{"formula": "KCa₂NpO₆", "sg": "R3", "xc": "r²SCAN", "V/N [A^3/atom]": 16}
{"formula": "K2HfSeS2", "sg": "Cmcm", "xc": "r2SCAN+rVV10", "V/N [A^3/atom]": 29}